Calculated properties

compound & symmetry & case & functional & remark & E_f [eV] \\
\hline
Mn₂CoAl₃ & P4/mmm & neutral antisite Co on the Mn sublattice (Co(Mn)), 24-atom cell, from the pure elements & SevenNet-l3i5 (machine-learned potential) & - & -0.34 \\
WPt₅ & R32 & neutral Pt vacancy (V(Pt)) (next to 10 Pt and 2 W), 24-atom cell, W-rich & HSE06 & doubtful: it includes the strain energy of another functional's geometry & 1.19 \\
Sc₂PBi & R3m & neutral antisite P on the Bi sublattice (P(Bi)), 28-atom cell, from the pure elements & N12 & doubtful: it includes the strain energy of another functional's geometry & 0.31 \\
Mg₂GaGe & P2₁/m & neutral interstitial Ga (Gaᵢ), 32-atom cell, from the pure elements & r2SCAN+rVV10 & doubtful: it includes the strain energy of another functional's geometry & 1.37 \\
V₂WB₆ & P6/mmm & neutral antisite W on the vanadium sublattice (W(V)), 27-atom cell, from the pure elements & LDA & doubtful: it includes the strain energy of another functional's geometry & 1.83 \\
YSc₄AlN₆ & Pmm2 & neutral N vacancy (V(N)) (site 2 of 6), 48-atom cell, from the pure elements & r2SCAN+D3(BJ) & - & 3.16 \\
BaTlO₆I & P312 & neutral interstitial O (Oᵢ), 27-atom cell, from the pure elements & r2SCAN & - & 1.48 \\
CdHg2Zn3Te6 & Cm & neutral Zn vacancy (site 1 of 3), 36-atom cell, from the pure elements & N12 & doubtful: it includes the strain energy of another functional's geometry & 2.17 \\
ordered In₀.₅Ga₀.₅Sb & C222 & neutral Ga vacancy (V(Ga)) (site 2 of 2), 36-atom cell, from the pure elements & MS-PBEl & doubtful: it includes the strain energy of another functional's geometry & 0.56 \\
CrGaB2O6 & R-3 & neutral Ga vacancy, 40-atom cell, from the pure elements & HSE06 & doubtful: it includes the strain energy of another functional's geometry & 9.18 \\
Hf₂NbTe₆ & - & neutral Te vacancy (V(Te)) (next to 3 Hf) in a sheet, 27-atom cell, from the pure elements & optB88-vdW & doubtful: it includes the strain energy of another functional's geometry & 2.34 \\
GaBNP & - & neutral Ga-on-B antisite in a sheet, 32-atom cell, from the pure elements & PBEsol & - & 1.38 \\
PtPdSn₄ & P4/mmm & neutral Sn vacancy (V(Sn)), 24-atom cell, from the pure elements & PBEsol & - & 1.12 \\
ZrNbB₂ & Amm2 & neutral antisite Nb on the Zr sublattice (Nb(Zr)), 28-atom cell, from the pure elements & HSE06 & doubtful: it includes the strain energy of another functional's geometry & -0.16 \\
Sc₆PtSe₅ & C2/m & neutral Se vacancy (V(Se)) (site 1 of 3), 36-atom cell, from the pure elements & MACE-MPA-0 (machine-learned potential) & - & 3.81 \\
CeAgAs2 & P4/nmm & neutral Ag-on-Ce antisite, 32-atom cell, from the pure elements & r2SCAN & doubtful: it includes the strain energy of another functional's geometry & 4.58 \\